DFT results

[rev-vdW-DF2] the reaction CH2OH* → CHOH* + H* on Si-terminated NiSi2(111) (remark: not checked against measurements): energy change of the surface reaction, each species adsorbed on its own = 0.83 eV
[DFT-r2SCAN] 3C-SiC (F-43m) containing 3.0×10²¹ cm⁻³ of substitutional In_Si (6.25% of the Si sublattice), neutral dopants in a periodic supercell, undoped r2SCAN lattice parameters, without SOC (remark: not checked against measurements): ΔE_V on doping (host-core aligned) = 0.250 eV, Bloch character retained by the valence band edge = 68 %, In character at the top of the valence band = 9.9 %, conduction-band shift ΔE_c relative to the undoped crystal, aligned at the host cores = 0.215 eV, conduction-band-edge spectral weight after doping = 92 %, CBM weight on In = 6.5 %
[HSE06 on r2SCAN+rVV10 geometries] 180° domain boundary on (10-10) in wurtzite Ga0.500Sc0.500N, inversion domain boundary of zigzag IDB* type, one randomly generated alloy arrangement with 216 sites (remark: not checked against measurements): domain wall energy = 164 mJ/m², average activation energy per unit wall area for moving a flat domain wall by one step = 163 mJ/m²
[r2SCAN+rVV10] H-terminated Si(111) (one H per surface Si atom), etch step (*Si)SiCl3 + H2O(g) → *SiH + SiCl3(OH)(g) (H2O breaking the last Si-Si back bond), in-plane cell area of 1.15 nm²: final-state length of the newly formed Si–H bond = 1.49 Å
[HSE06 (partly with r2SCAN force constants) + T-matrix] wurtzite gallium(III) nitride (space group P63mc, hexagonal), Br-on-N substitution (Br_N), charge state +2 (remark: not checked against measurements; the defect's scattering is probably a little low; a weak resonance can come from the cell's size): phonon-scattering resonance frequency f_res = 2.8 THz
[LAK] Al on N's site in a stack of amorphous HfO2 and amorphous SiO2 between TiN(001) electrodes with 1.7 more O per nm², 2.3 Å from the electrode's outer plane at interface 1 (with the amorphous HfO2), at a site bonded to 5 Ti, 8.6×10¹³ per cm² (remark: one site in one model; the defect moves or rebonds away from this site; includes another atom's leaving its site; includes a wider rearrangement of the stack; only its sign was checked against measurements): electron barrier shift (positive for an increase in effective work function) = -0.26 eV
[r2SCAN+rVV10] Si dangling bond backed by three C near the nitrided SiO2/4H-SiC interface on the polar faces, 0.7 Å into the 4H-SiC from interface 1, the Si face, (0001), of 4H-SiC against nitrided SiO2, total charge 0, reaction: Si• + HF → Si-F + H (remark: one path at one site in one model; the reactants have a lower arrangement; not checked against measurements): forward barrier height = 0.94 eV
[rev-vdW-DF2 on r2SCAN+rVV10 geometries] one Ti atom on free-standing monolayer 1H-MoS2 with O in place of one S of the upper face (remark: the same calculation in r2SCAN+rVV10 missed its lab check): transition-state energy relative to the isolated atom, for passage through the sheet = -1.11 eV, E_TS for penetration vs. adatom on the pristine sheet = 1.61 eV
[DFT-r2SCAN] amorphous In-Ga-Zn oxide (In:Ga:Zn = 3:2:1), Ga atom (bonded to 5 O; to 6 O without the defect; 2.34 Å from the defect) at an O vacancy holding one H (charge -1; as H on metal; the missing O was bonded to 2 In and 2 Ga; nearest metals In at 2.0 Å, In at 2.3 Å, Ga at 2.3 Å, Ga at 2.3 Å and In at 2.9 Å) (remark: such values missed their lab check; a learned potential made the glass; it may ionize in a larger cell; metals trap two of the electrons, and in HSE06 such forms are almost never as stable as charge +1): quadrupole interaction constant C_Q of the ⁷¹Ga nucleus = -8.6 MHz, electric-field-gradient (EFG) asymmetry η = 0.65
[harmonic transition-state theory on r2SCAN+rVV10//rev-vdW-DF2] Si(CH3)(OC(CF3)(CHC(CF3)(O)))* → SiOC(CF3)(CHC(CF3)(O))* + CH3* on Cu(111) (remark: the same calculation in rev-vdW-DF2 missed its lab check on barriers): log10 of the forward rate constant in s⁻¹ at 200 °C = -5.6, log10 of the forward rate constant in s⁻¹ at 300 °C = -2.4, log10 of the forward rate constant in s⁻¹ at 400 °C = -0.1, log10 k_b (s⁻¹ per site, unit coverages) at 300 °C = 8.0
[B2GP-PLYP-D3(BJ)//ωB97X-D3(BJ)] O⁻ production by DEA to gas-phase CrO2Cl with CrOCl as the neutral fragment (remark: not checked against measurements; spin-contaminated): minimum energy thermochemically required for the reaction at 0 K = 2.31 eV
[r2SCAN-D4/SMD//B3LYP-D4 with no outer waters and a literature proton hydration energy] aqueous half-reaction [CoF(H2O)5]²⁺ + e⁻ ⇌ [CoF(H2O)5]⁺ (remark: the same calculation in ωB97M-V/SMD missed its lab check; the method's mean absolute error on like measurements is 0.26 V): standard reduction potential E° versus the standard hydrogen electrode = 1.52 V
[DFT-HSE06] bixbyite In2O3 (space group Ia-3), Ni on In's site, S6-symmetric In site, charge +1: Ni-O bond length (6 nearest O atoms) = 1.93 Å, spring constant along the Ni–O axis for each of the 6 nearest O atoms = 4.3 eV/Å²
[harmonic transition-state theory on RPBE//rev-vdW-DF2] SiCl2F2* dissociation to SiCl2F* + F* over the Ru/Si-terminated CsCl-type RuSi(110) slab (remark: DFT didn't follow the whole path; the reactant is unbound in this method, so this means little): log10 of the forward rate constant in s⁻¹ at 200 °C = -0.7, log10 of the forward rate constant in s⁻¹ at 300 °C = 1.6, log10 of the forward rate constant in s⁻¹ at 400 °C = 3.1
[ωB97M-V//ωB97X-D3(BJ)] the gas-phase dissociation CH2(SiH3)2 → SiH3CHSiH3 + H, parent molecule: 1,3-disilapropane (remark: not checked against measurements): BDE at 0 K = 4.20 eV
[r2SCAN-D4//rev-vdW-DF2] solid Ga(C5H11N)Cl3 (SMILES of C5H11N: C1CCNCC1), molecular solid, P-1, 2 f.u. per primitive cell (remark: the same calculation in rev-vdW-DF2 missed its lab check on differences between like compounds; melting and decomposition are ignored; this method overstates metal-organics' vapor pressures, on average over tenfold): decimal logarithm of the saturated vapour pressure in Pa at 25 °C = -2.8, decimal logarithm of the saturated vapour pressure in Pa at 125 °C = 1.7, decimal logarithm of the saturated vapour pressure in Pa at 175 °C = 3.2, decimal logarithm of the saturated vapour pressure in Pa at 225 °C = 4.3, temperature at which the vapour pressure of the solid reaches 1 Torr = 412 K